DFT results

MgO, copper interstitial migration, rock-salt, charge state +1; HSE06 hybrid DFT (remark: this method missed its lab check); E_mig for diffusion in three dimensions 0.28 eV
orthorhombic TiCa2O4(100) (Pnma), Ca-terminated, with 2 O beneath, from the bulk band edges; r2SCAN meta-GGA; ionization energy 4.72 eV
monoclinic CuAgGeSe3 (Cc), Va_Se center, site 4a at 0.4 0.25 0.1, in the growth that favours it most; r2SCAN with HSE06 band edges (remark: further charges may be stable); formation energy for E_F in the middle of the band gap 0.90 eV
tetragonal Al4Ca(101) (I4/mmm), Al-terminated, with Al and Al beneath; r2SCAN meta-GGA; work function φ 4.45 eV
tetragonal Ga2ZnSe4 (P-42m), H_i center, in the growth that favours it most; r2SCAN with HSE06 band edges; energy of formation for net charge +1 with the electron chemical potential at the VBM 0.24 eV; energy of formation for net charge -1 with the electron chemical potential at the VBM 3.83 eV
tetragonal Ca15Sr(001) (P4/mmm), terminated by 2 Ca, with 2 Ca, 2 Ca, 2 Ca, 2 Ca, 2 Ca and SrCa beneath; r2SCAN meta-GGA; work function φ 2.79 eV
RbTmO2 (R-3m), Mg on Tm's site, in the growth that favours it most; r2SCAN with HSE06 band edges; energy of formation for net charge +1 with the electron chemical potential at the VBM 1.41 eV; energy of formation for net charge 0 with the electron chemical potential at the VBM 1.62 eV; energy of formation for net charge -1 with the electron chemical potential at the VBM 2.78 eV
rhombohedral CuNi2Ba2(0001) (R-3m), Ba-terminated, with Ni beneath; r2SCAN+rVV10; surface energy 0.32 J m-2
monoclinic AuY6S5(001) (C2/m), terminated by a half layer of AuS2, with 3 Y beneath; r2SCAN meta-GGA; work function φ 4.04 eV
orthorhombic AlGaSr2Se5 (Cmc21), La_Sr center, site 4a at 0 0.12 0.38, in the growth that favours it most; r2SCAN+rVV10 with HSE06 band edges; formation energy for E_F in the middle of the band gap -0.14 eV
orthorhombic Y2S3 (Pnma), Y_i center; HSE06 hybrid DFT (remark: further charges may be stable); (+3/+2) level relative to the valence band maximum 1.25 eV; (+3/+2) level's depth below the conduction band minimum 0.20 eV; (+2/+1) level relative to the valence band maximum 1.37 eV; (+2/+1) level's depth below the conduction band minimum 0.09 eV; (+1/0) level relative to the valence band maximum 1.43 eV; (+1/0) level's depth below the conduction band minimum 0.02 eV
Sr2CoO4 (I4/mmm), (001) surface, ending in O over Sr; r2SCAN meta-GGA; work function φ 3.12 eV
Ga3O3(PO4) (R3m), S on O's site, site 9b at 0.21 0.79 0.77; HSE06 hybrid DFT (remark: further charges may be stable); (+4/+2) level relative to the valence band maximum 1.24 eV; (+4/+2) level's depth below the conduction band minimum 4.19 eV; (+2/0) level relative to the valence band maximum 1.81 eV; (+2/0) level's depth below the conduction band minimum 3.62 eV
luzonite AlGa3As4 (P-43m), Va_As center; r2SCAN with HSE06 band edges; (+3/+1) level relative to the valence band maximum 0.08 eV; (+3/+1) level's depth below the conduction band minimum 1.58 eV; (+1/0) level relative to the valence band maximum 0.79 eV; (+1/0) level's depth below the conduction band minimum 0.87 eV; (0/-1) level relative to the valence band maximum 0.83 eV; (0/-1) level's depth below the conduction band minimum 0.83 eV
monoclinic HfO2 (P21/c), vacancy of O next to interstitial H; HSE06 hybrid DFT; (-1/-2) level relative to the valence band maximum 5.43 eV; (-1/-2) level's depth below the conduction band minimum 0.25 eV
orthorhombic Pd5Y3(111) (Cmcm), Pd-terminated, with YPd beneath; r2SCAN meta-GGA; out-of-plane displacement of outer palladium atoms (positive away from the slab centre) -0.06 Å
trirutile VTa2O6(100), terminated by 2 O, with O beneath; r2SCAN+U; sphere-integrated magnetic moment of the topmost vanadium atoms 2.18 Bohr magnetons
4H-SiC, O_i–P_Si pair; r2SCAN meta-GGA; association energy for P_Si[+1] + O_i[0] -> (P_Si–O_i)[+1] (energy cost of separating the pair) 0.26 eV; association energy for P_Si[+1] + O_i[-2] -> (P_Si–O_i)[-1] (energy cost of separating the pair) 0.67 eV
ZrSiO4 (I41/amd), Y on Zr's site next to Y on Zr's site; PBE0; (0/-1) level relative to the valence band maximum 0.89 eV; (-1/-2) level relative to the valence band maximum 1.13 eV
Sc5AsTe5 (C2/m), (010) surface, ending in Sc5AsTe5 over Sc5AsTe5; r2SCAN+rVV10; surface energy 0.50 J m-2
CaGaO(BO3) (Ccc2), interstitial H, in the growth that favours it most; r2SCAN with HSE06 band edges; energy of formation for net charge +1 with the electron chemical potential at the VBM -2.24 eV; energy of formation for net charge 0 with the electron chemical potential at the VBM 2.77 eV; energy of formation for net charge -1 with the electron chemical potential at the VBM 6.42 eV
monoclinic MnSb2S4(10-2), Sb-terminated, with S, S, S and S beneath; r2SCAN+rVV10; onset of empty surface states below the bulk CB edge 0.80 eV; tensile surface stress τ averaged over in-plane directions 0.4 N/m
triclinic ZnP4O11(01-1) (P-1), terminated by O (out of 3 O), with 2 O (out of 3 O) and O beneath; r2SCAN meta-GGA; surface energy 0.66 J m-2
triclinic NbCuO3F(001) (P-1), O-terminated, with F beneath, from the bulk band edges; r2SCAN meta-GGA; ionization energy 8.29 eV